DFT results

| Formula | System | Theory | Remark | Nearest-neighbour O_ads–Ir_surf distance [Å] | Longest intra-adsorbate O-H bond length [Å] |
|---|---|---|---|---|---|
| H2O on Ir(211) with 9.1 preadsorbed O atoms per nm² | lateral cell area: 1.09 nm² | rev-vdW-DF2 | the layer has a lower arrangement that the search missed; the search may have missed a lower arrangement of the layer | 2.20 | 1.02 |